{"compound": "Cd₇Se₃Te₄", "space_group": "R3m, no. 160", "method": "MACE-MPA-0 (machine-learned potential)", "G_H [GPa]": 12.56, "modulus of elasticity (Hill average) [GPa]": 33.75, "single-crystal elastic constant C11 [GPa]": 57.04, "single-crystal elastic constant C12 [GPa]": 27.30, "single-crystal elastic constant C13 [GPa]": 23.06, "single-crystal elastic constant C33 [GPa]": 62.34}
{"compound": "CsZn₄P₂As", "space_group": "P4/mmm, no. 123", "method": "PET-OMat-S (machine-learned potential)", "G_H [GPa]": 22.57, "modulus of elasticity (Hill average) [GPa]": 56.80, "single-crystal elastic constant C11 [GPa]": 97.51, "single-crystal elastic constant C12 [GPa]": 9.62, "single-crystal elastic constant C13 [GPa]": 20.75, "single-crystal elastic constant C33 [GPa]": 60.36}
{"compound": "TiFe₂Ge", "space_group": "Fm-3m, no. 225", "system": "lattice fixed to that of HfFe₂Ge", "method": "LDA", "remark": "doubtful: differences from other cells or methods may come from unequal k-meshes, smearings or other settings", "G_H [GPa]": 98.88, "modulus of elasticity (Hill average) [GPa]": 245.1, "single-crystal elastic constant C11 [GPa]": 297.8, "single-crystal elastic constant C12 [GPa]": 86.03, "single-crystal elastic constant C44 [GPa]": 94.46}
{"compound": "IrZn2Ge", "space_group": "P63/mmc", "method": "MACE-MPA-0 (machine-learned potential)", "G_H [GPa]": 38.12, "modulus of elasticity (Hill average) [GPa]": 104.8, "single-crystal elastic constant C11 [GPa]": 206.4, "single-crystal elastic constant C12 [GPa]": 155.3, "single-crystal elastic constant C13 [GPa]": 82.04, "single-crystal elastic constant C33 [GPa]": 213.1}
{"compound": "GeSSe", "space_group": "P2", "method": "r²SCAN+D3(BJ)", "G_H [GPa]": 14.47, "modulus of elasticity (Hill average) [GPa]": 37.45, "Poisson's ratio ν_H in the Hill approximation": 0.294}
{"compound": "S", "space_group": "Pm-3m", "system": "at 1.5 GPa", "method": "PET-OMat-S (machine-learned potential)", "G_H [GPa]": 21.51, "modulus of elasticity (Hill average) [GPa]": 59.84, "single-crystal elastic constant C11 [GPa]": 141.4, "single-crystal elastic constant C12 [GPa]": 66.25, "single-crystal elastic constant C44 [GPa]": 14.54, "Poisson's ratio ν_H in the Hill approximation": 0.391, "expt.": "S (Fddd) at ambient pressure: Young's modulus = 19.5 GPa; S (amorphous, glassy) at ambient pressure: shear modulus = 2.1 GPa (273 K), Poisson's ratio = 0.379 (273 K)"}
{"compound": "Fe5Sn", "space_group": "Cmmm", "method": "PET-OMat-S (machine-learned potential)", "G_H [GPa]": 61.26, "modulus of elasticity (Hill average) [GPa]": 156.7, "Poisson's ratio ν_H in the Hill approximation": 0.279, "polycrystalline longitudinal sound velocity [km s⁻¹]": 4.875, "shear sound speed (polycrystalline) [km s⁻¹]": 2.700, "Debye temperature (elastic) [K]": 379.8}
{"compound": "BaScGeF", "space_group": "P4/nmm, no. 129", "method": "PET-MAD-S 1.6 (machine-learned potential)", "G_H [GPa]": 22.95, "modulus of elasticity (Hill average) [GPa]": 59.10, "single-crystal elastic constant C11 [GPa]": 93.15, "single-crystal elastic constant C12 [GPa]": 20.99, "single-crystal elastic constant C13 [GPa]": 34.45, "single-crystal elastic constant C33 [GPa]": 57.19}
{"compound": "Rb₂Hg₃Ti₂S₈", "space_group": "P-1, no. 2", "method": "PET-MAD-S 1.6 (machine-learned potential)", "G_H [GPa]": 5.55, "modulus of elasticity (Hill average) [GPa]": 14.99, "Poisson's ratio ν_H in the Hill approximation": 0.350, "polycrystalline longitudinal sound velocity [km s⁻¹]": 2.328, "shear sound speed (polycrystalline) [km s⁻¹]": 1.119, "Debye temperature (elastic) [K]": 123.2}
{"compound": "Au3Cu2", "space_group": "R-3m", "system": "on the lattice of Pd3Cu2", "method": "PET-OMAD-S (machine-learned potential)", "G_H [GPa]": 55.81, "modulus of elasticity (Hill average) [GPa]": 157.4, "single-crystal elastic constant C11 [GPa]": 419.7, "single-crystal elastic constant C12 [GPa]": 277.8, "single-crystal elastic constant C13 [GPa]": 217.5, "single-crystal elastic constant C33 [GPa]": 381.8}
{"compound": "As₂Se₃", "space_group": "P-3m1, no. 164", "method": "vdW-DF3-opt2", "G_H [GPa]": 19.12, "modulus of elasticity (Hill average) [GPa]": 49.46, "single-crystal elastic constant C11 [GPa]": 102.2, "single-crystal elastic constant C12 [GPa]": 30.06, "single-crystal elastic constant C13 [GPa]": 18.60, "expt.": "As2Se3 (amorphous): shear modulus = 6.87 GPa (glass, listed for glass transition range); As2Se3 (amorphous, glass): Young's modulus = 18.3 GPa"}
{"compound": "CrAl", "space_group": "Pm-3m, no. 221", "method": "MACE-MPA-0 (machine-learned potential)", "G_H [GPa]": 66.19, "modulus of elasticity (Hill average) [GPa]": 167.2, "Poisson's ratio ν_H in the Hill approximation": 0.263}
{"compound": "Ti₃TaCo₄", "space_group": "P4/mmm, no. 123", "method": "SevenNet-l3i5 (machine-learned potential)", "G_H [GPa]": 21.22, "modulus of elasticity (Hill average) [GPa]": 61.18, "single-crystal elastic constant C11 [GPa]": 196.3, "single-crystal elastic constant C12 [GPa]": 166.8, "single-crystal elastic constant C13 [GPa]": 161.2, "single-crystal elastic constant C33 [GPa]": 198.3}
{"compound": "Ba₄Ge₃O₁₀", "space_group": "I4/mmm, no. 139", "method": "rigid-ion Morse (force field)", "G_H [GPa]": 60.25, "modulus of elasticity (Hill average) [GPa]": 158.9, "single-crystal elastic constant C11 [GPa]": 192.9, "single-crystal elastic constant C12 [GPa]": 118.0, "single-crystal elastic constant C13 [GPa]": 117.8, "single-crystal elastic constant C33 [GPa]": 223.0}
{"compound": "Ga2AlAs2Sb", "space_group": "P3m1", "method": "PET-OMAD-S (machine-learned potential)", "G_H [GPa]": 31.04, "modulus of elasticity (Hill average) [GPa]": 78.97, "single-crystal elastic constant C11 [GPa]": 99.40, "single-crystal elastic constant C12 [GPa]": 39.93, "single-crystal elastic constant C13 [GPa]": 29.80, "single-crystal elastic constant C33 [GPa]": 122.1}
{"compound": "Sn₂SiSSe₅", "space_group": "P3m1, no. 156", "method": "rVV10", "G_H [GPa]": 17.10, "modulus of elasticity (Hill average) [GPa]": 44.22, "single-crystal elastic constant C11 [GPa]": 95.93, "single-crystal elastic constant C12 [GPa]": 37.43, "single-crystal elastic constant C13 [GPa]": 17.96}
{"compound": "Ti₄Se₃S", "space_group": "C2, no. 5", "method": "PBEsol", "G_H [GPa]": 92.62, "modulus of elasticity (Hill average) [GPa]": 226.6, "Poisson's ratio ν_H in the Hill approximation": 0.223, "polycrystalline longitudinal sound velocity [km s⁻¹]": 6.587, "shear sound speed (polycrystalline) [km s⁻¹]": 3.931, "Debye temperature (elastic) [K]": 514.7}
{"compound": "ZrScZn4", "space_group": "P63mc", "method": "PET-OMAD-S (machine-learned potential)", "G_H [GPa]": 49.11, "modulus of elasticity (Hill average) [GPa]": 125.8, "single-crystal elastic constant C11 [GPa]": 164.2, "single-crystal elastic constant C12 [GPa]": 59.90, "single-crystal elastic constant C13 [GPa]": 63.44, "single-crystal elastic constant C33 [GPa]": 157.0}
{"compound": "KFeF₆", "space_group": "R-3, no. 148", "method": "PET-OMat-S (machine-learned potential)", "G_H [GPa]": 6.65, "modulus of elasticity (Hill average) [GPa]": 17.77, "single-crystal elastic constant C11 [GPa]": 28.62, "single-crystal elastic constant C12 [GPa]": 15.24, "single-crystal elastic constant C13 [GPa]": 10.15, "single-crystal elastic constant C33 [GPa]": 34.65}
{"compound": "SeOF₂", "space_group": "P2₁/m, no. 11", "method": "rev-vdW-DF2", "G_H [GPa]": 6.92, "modulus of elasticity (Hill average) [GPa]": 17.47, "Poisson's ratio ν_H in the Hill approximation": 0.261}
{"compound": "Ti₃S₅", "space_group": "C2/c, no. 15", "method": "MACE-MPA-0 (machine-learned potential)", "G_H [GPa]": 49.94, "modulus of elasticity (Hill average) [GPa]": 122.3, "Poisson's ratio ν_H in the Hill approximation": 0.225, "polycrystalline longitudinal sound velocity [km s⁻¹]": 6.367, "shear sound speed (polycrystalline) [km s⁻¹]": 3.794, "Debye temperature (elastic) [K]": 475.5}
{"compound": "YSc₃Sb₃Te", "space_group": "Imma, no. 74", "method": "PET-OMat-S (machine-learned potential)", "G_H [GPa]": 32.29, "modulus of elasticity (Hill average) [GPa]": 82.44, "highest zone-center phonon frequency of the computed cell [cm-1]": 200.6, "energy relative to the ordered Amm2 structure [meV per atom]": 13.55, "Poisson's ratio ν_H in the Hill approximation": 0.276, "polycrystalline longitudinal sound velocity [km s⁻¹]": 4.336}
{"compound": "HfH₂S₂", "space_group": "C2/m, no. 12", "method": "r²SCAN+D3(BJ)", "G_H [GPa]": 14.83, "modulus of elasticity (Hill average) [GPa]": 35.81, "Poisson's ratio ν_H in the Hill approximation": 0.208}
{"compound": "In₄AlP₃Sb₂", "space_group": "Imm2, no. 44", "method": "MACE-MPA-0 (machine-learned potential)", "G_H [GPa]": 23.63, "modulus of elasticity (Hill average) [GPa]": 62.41, "Poisson's ratio ν_H in the Hill approximation": 0.321, "Vickers hardness predicted by an empirical model [GPa]": 3.568, "polycrystalline longitudinal sound velocity [km s⁻¹]": 4.336, "shear sound speed (polycrystalline) [km s⁻¹]": 2.229}
{"compound": "BeAg₂SiTe₃S", "space_group": "P1, no. 1", "method": "MACE-MPA-0 (machine-learned potential)", "G_H [GPa]": 15.58, "modulus of elasticity (Hill average) [GPa]": 41.84, "Poisson's ratio ν_H in the Hill approximation": 0.343, "polycrystalline longitudinal sound velocity [km s⁻¹]": 3.510, "shear sound speed (polycrystalline) [km s⁻¹]": 1.716, "Debye temperature (elastic) [K]": 193.2}
{"compound": "IrRu", "space_group": "P-3m1, no. 164", "method": "SevenNet-l3i5 (machine-learned potential)", "G_H [GPa]": 98.54, "modulus of elasticity (Hill average) [GPa]": 269.4, "single-crystal elastic constant C11 [GPa]": 463.1, "single-crystal elastic constant C12 [GPa]": 270.8, "single-crystal elastic constant C13 [GPa]": 265.5, "single-crystal elastic constant C33 [GPa]": 510.1}
{"compound": "WMoO₆", "space_group": "P4/mmm, no. 123", "method": "PET-OMAD-S (machine-learned potential)", "G_H [GPa]": 120.0, "modulus of elasticity (Hill average) [GPa]": 305.8, "single-crystal elastic constant C11 [GPa]": 590.4, "single-crystal elastic constant C12 [GPa]": 44.09, "single-crystal elastic constant C13 [GPa]": 44.98, "single-crystal elastic constant C33 [GPa]": 587.8}
{"compound": "Nb₅Pb", "space_group": "Cmmm, no. 65", "method": "PET-MAD-S 1.6 (machine-learned potential)", "G_H [GPa]": 40.31, "modulus of elasticity (Hill average) [GPa]": 110.3, "Poisson's ratio ν_H in the Hill approximation": 0.368, "polycrystalline longitudinal sound velocity [km s⁻¹]": 4.438, "shear sound speed (polycrystalline) [km s⁻¹]": 2.029, "Debye temperature (elastic) [K]": 255.2}
{"compound": "CrIr", "space_group": "P4/mmm, no. 123", "method": "MACE-MPA-0 (machine-learned potential)", "G_H [GPa]": 176.9, "modulus of elasticity (Hill average) [GPa]": 427.8, "single-crystal elastic constant C11 [GPa]": 483.5, "single-crystal elastic constant C12 [GPa]": 69.70, "single-crystal elastic constant C13 [GPa]": 158.1, "single-crystal elastic constant C33 [GPa]": 473.3}
{"compound": "Sr5N2Se2", "space_group": "C2/m", "method": "MACE-MPA-0 (machine-learned potential)", "G_H [GPa]": 22.49, "modulus of elasticity (Hill average) [GPa]": 57.60, "Poisson's ratio ν_H in the Hill approximation": 0.280, "polycrystalline longitudinal sound velocity [km s⁻¹]": 4.173, "shear sound speed (polycrystalline) [km s⁻¹]": 2.306, "Debye temperature (elastic) [K]": 254.3}
{"compound": "Heusler FeCo2In", "space_group": "Fm-3m", "method": "SevenNet-0 (machine-learned potential)", "G_H [GPa]": 43.15, "modulus of elasticity (Hill average) [GPa]": 120.6, "single-crystal elastic constant C11 [GPa]": 236.5, "single-crystal elastic constant C12 [GPa]": 177.5, "single-crystal elastic constant C44 [GPa]": 55.68, "Poisson's ratio ν_H in the Hill approximation": 0.398}
{"compound": "Co₂Ni", "space_group": "C2/m, no. 12", "method": "SevenNet-0 (machine-learned potential)", "G_H [GPa]": 64.28, "modulus of elasticity (Hill average) [GPa]": 169.8, "Poisson's ratio ν_H in the Hill approximation": 0.321, "polycrystalline longitudinal sound velocity [km s⁻¹]": 5.202, "shear sound speed (polycrystalline) [km s⁻¹]": 2.671, "Debye temperature (elastic) [K]": 402.4}